r2SCAN on r2SCAN+rVV10 geometries gives one N2 molecule in non-crystalline GeS₂ (at one cell's bottleneck, centred 2.5 Å from the nearest atom of the undisturbed glass, closest contact N to S 2.93 Å) (remark: not checked against measurements; a learned potential made the glass) an energy barrier for permeation from the gas phase to the highest saddle point on the most favourable path through the glass of 0.72 eV and a percolation barrier for diffusion through the glass, measured from the deepest site of 0.82 eV.